{"compound": "hafnium tungstate", "space_group": "P213, no. 198", "system": "vanadium on the hafnium site, under the most favorable growth conditions for the defect", "method": "r2SCAN with HSE06 band edges", "E_form (EF at midgap) [eV]": 0.90}
{"compound": "AuCs2O4Pd", "space_group": "Amm2, no. 38", "method": "r2SCAN", "EFG tensor eigenvalue Vzz for Au [×10²¹ V/m²]": 24.6, "EFG asymmetry (Au)": 0.70, "Au NQCC (absolute value) [MHz]": 325, "highest Au NQR frequency [MHz]": 175}
{"compound": "Ir2VZn2", "space_group": "Cmmm, no. 65", "method": "r2SCAN", "EFG tensor eigenvalue Vzz for Ir [×10²¹ V/m²]": 15.6, "EFG asymmetry (Ir)": 0.36}
{"compound": "Cu2BeSiSe4", "space_group": "I-42m", "method": "r2SCAN", "largest linear electro-optic coefficient [pm/V]": 0.32, "max. electro-optic FOM (n³r) [pm/V]": 7.30, "maximum electro-optic figure of merit n³r/ε (ε along the field) [pm/V]": 0.73}
{"compound": "F6Hg3Os", "space_group": "C2/m, no. 12", "system": "189Os Mössbauer resonance", "method": "r2SCAN+rVV10", "Os quadrupole coupling constant [mm/s]": -2.22, "EFG tensor eigenvalue Vzz for Os [×10²¹ V/m²]": -3.11, "EFG asymmetry (Os)": 0.08}
{"compound": "Rb2YScTe4", "space_group": "P2/m", "system": "Mn on Sc's site", "method": "r2SCAN+rVV10 with HSE06 band edges", "ε(+1/0) − Ev [eV]": 0.06, "Ec − ε(+1/0) [eV]": 1.70}
{"compound": "LiCaMnCl5", "space_group": "C2/c", "method": "r2SCAN+SOC", "Mn orbital moment for magnetization along [1 0 0.31] [Bohr magnetons]": 0.005, "m_orb(Mn) for M ∥ b [Bohr magnetons]": 0.004}
{"compound": "Ge2IrNiSr2", "space_group": "Ibam, no. 72", "system": "193Ir Mössbauer resonance", "method": "r2SCAN+rVV10", "Mössbauer quadrupole splitting of iridium [mm/s]": -1.28, "EFG tensor eigenvalue Vzz for Ir [×10²¹ V/m²]": -8.20, "EFG asymmetry (Ir)": 0.30}
{"compound": "CsCl-type cesium bromide", "system": "conduction-band electrons", "method": "HSE06+SOC", "(S²σ/τ)_max at T = 300 K subject to abs(S) ≥ 100 μV/K [×10¹⁰ W/(m K² s)]": 2.3, "(S²σ/τ)_max at T = 600 K subject to abs(S) ≥ 100 μV/K [×10¹⁰ W/(m K² s)]": 17, "(S²σ/τ)_max at T = 900 K subject to abs(S) ≥ 100 μV/K [×10¹⁰ W/(m K² s)]": 48}
{"compound": "F6SnSr", "space_group": "Fm-3m, no. 225", "system": "antimony on the tin site (Sb_{Sn}), under the most favorable growth conditions for the defect", "method": "r2SCAN with HSE06 band edges", "E_form (EF at midgap) [eV]": -0.21}
{"compound": "Cs2F6GaNa", "space_group": "R-3m, no. 166", "system": "valence-band holes", "method": "HSE06+SOC", "remark": "The holes are so heavy that they may hop rather than move in bands, which the calculation assumes", "600 K Seebeck coefficient when doped to 1e+18 carriers per cubic centimeter [uV/K]": 885, "600 K Seebeck coefficient when doped to 1e+19 carriers per cubic centimeter [uV/K]": 687, "600 K Seebeck coefficient when doped to 1e+20 carriers per cubic centimeter [uV/K]": 488, "600 K Seebeck coefficient when doped to 1e+21 carriers per cubic centimeter [uV/K]": 293}
{"compound": "KCdAuS2", "space_group": "P2/c", "method": "r2SCAN+rVV10", "EFG tensor eigenvalue Vzz for Au [×10²¹ V/m²]": -56.1, "EFG asymmetry (Au)": 0.18, "Au NQCC (absolute value) [MHz]": 742, "highest Au NQR frequency [MHz]": 373}